Sr2Ni2ZrS5 [C2/m, monoclinic], 300 K
functional: DFT (r2SCAN)
cubic anharmonic force as a percentage of the harmonic force at classical thermal displacements: 24
percentage share of four-phonon interactions in the scattering of heat-conducting phonons: 12
coherence contribution to lattice thermal conductivity in percent: 8